P substituting for Si at the coincidence interface of C54 TiSi2(001) with Si-terminated 3C-SiC(111) (solute coverage of one atom per 0.59 nm², surface unit cells matched 3:7, relative rotation 10.7°, 1.6% and 1% strain on SiC, a < b < c setting) was studied in DFT (PBEsol) (remark: not checked against measurements; an idealized interface, with no sites tried inside the SiC), where its segregation energy from a substitutional site in bulk TiSi2 (negative if bound) (most stable site) equals -0.05 eV.
gaseous TaEtCl3 (name: trichloro(ethyl)tantalum) was studied in ωB97M-V without VV10//ωB97X-D3(BJ), where its dipole moment equals 1.51 D.